DFT results

According to DFT-r2SCAN, F occupying an interstitial site at the (011) twin boundary of C54-structured TiSi2 (areal solute density 3.53 atoms/nm², lattice parameters ordered a < b < c) has a min. F-Si interatomic distance, d_min of 1.82 Å, a min. F-Ti interatomic distance, d_min of 2.04 Å, a Bader partial charge on the F solute of -0.95 e and a dilation normal to the GB plane relative to the clean GB of 0.19 Å. At the DFT-r2SCAN level, interstitial F at the Σ9 (221)[1-10] symmetric tilt grain boundary in fluorite CoSi2 (solute coverage of 2.36 nm⁻²) (remark: the solute changed the boundary's structure) shows a min. F-Si interatomic distance, d_min of 1.67 Å, a min. F-Co interatomic distance, d_min of 2.16 Å, a Bader partial charge on the F solute of -0.92 e and a dilation normal to the GB plane relative to the clean GB of 0.14 Å.